Computed values

The reaction O-Hf(NEtMe)3* + HCOOH → O-Hf(NEtMe)2(O2CH)* + HNEtMe (co-reactant's ligand exchange; following O-H* + Hf(NEtMe)4 → O-Hf(NEtMe)3* + HNEtMe; the grafted Hf is bonded to one O and one OH of the surface) on alpha-cristobalite SiO2 (101) surface, single silanol coverage 4.9 /nm² (1.63 nm² cell) was studied in ωB97M-V//r²SCAN+rVV10 (remark: r2SCAN+rVV10 missed its lab check on barriers; a higher saddle may lie on the way; a lower path may exist; other bonds change too; the saddle may be that of another motion), where its reverse activation energy from the adsorbed products equals 1.63 eV.
The etch step (*Ge)(*Si)(*SiH)SiF + HF(g) + H2O(g) → (*Ge)(*SiH)SiF2 + *SiH + H2O(g) (HF breaking the Si-Si back bond, with H2O as the proton's relay; Ge in place of one of the site's Si neighbours) on mono-H-terminated Si(100)-(2×1) (one H bonded to each dimer atom) (1.18 nm² cell) was studied in RPBE//r²SCAN+rVV10 (remark: r2SCAN+rVV10 missed its lab check on barriers; a higher saddle may lie on the way; the saddle covers only a later part of the step; the saddle covers only part of the step), where its reverse activation energy from the adsorbed products equals 1.53 eV.